GLLB-SC run on SiC3 (space group Imm2) finished: calculated smallest direct gap = 1.633 eV